Calculated properties

MgSe₃Ti (P4mm, tetragonal) / vdW-DF-C09 / ΔH_f -0.83 eV per atom